DFT results

Within GGA-PBEsol, a neutral Rh-on-Co antisite in Al2CoRh [Fm-3m, no. 225] (32-atom supercell) (remark: doubtful) is found to have a near-Fermi-level density of states (DOS, window half-width ≈ 0.4 eV) of 0.393 states/eV per atom.
TiCsTe2 [C2/c, no. 15] was studied in r2SCAN meta-GGA, where its formation energy equals -1.12 eV per atom.